First-principles data

At the DFT-PBEsol level, monoclinic Cd6Zn3HgSe2Te8 in C2, no. 5 shows a formation energy of -0.28 eV atom⁻¹.
According to PET-OMAD-S (machine-learned potential), rhombohedral InGa3PSb3 in R3m, no. 160 has a formation energy of -0.12 eV atom⁻¹.
At the PBE+D3(BJ) level, orthorhombic barium strontium oxide (BaSrO4) in Pmn21, no. 31 (remark: doubtful: it includes the strain energy of another functional's geometry) shows a formation energy of -1.91 eV atom⁻¹.
At the PW91 level, hexagonal titanium vanadium tungsten silicide (Ti3VWSi3) in P6322, no. 182 (remark: doubtful: it includes the strain energy of another functional's geometry) shows a formation energy of -0.65 eV atom⁻¹.
At the DFT-PBEsol level, monoclinic Mg3ZnCd2S3Se3 in Cm, no. 8 shows a formation energy of -0.97 eV atom⁻¹.
At the DFT-PBEsol level, TaPO5 in P4/nmm shows a formation energy of -2.66 eV atom⁻¹.
At the revPBE+D3(BJ) level, cubic barium silver antimonide (Ba2AgSb) in Fm-3m, no. 225 (remark: doubtful: it includes the strain energy of another functional's geometry) shows a formation energy of -0.66 eV atom⁻¹.
According to SevenNet-l3i5 (machine-learned potential), orthorhombic HfTeO5 in Pnma, no. 62 has a formation energy of -1.88 eV atom⁻¹.
According to PBE+D3(BJ), rhombohedral GaSbTe3 in R3m, no. 160 has a formation energy of -0.15 eV atom⁻¹.
According to WC, rhombohedral MgGeTi2O6 in R3, no. 146 (remark: doubtful: it includes the strain energy of another functional's geometry) has a formation energy of -2.62 eV atom⁻¹.
At the MACE-MPA-0+D3(BJ) (machine-learned potential) level, tetragonal yttrium scandium aluminum nitride (YScAl2N4) in I-4m2, no. 119 shows a formation energy of -1.46 eV atom⁻¹.
At the PBEsol+D3 level, Li3Al2GaS6 in C2 shows a formation energy of -1.08 eV atom⁻¹.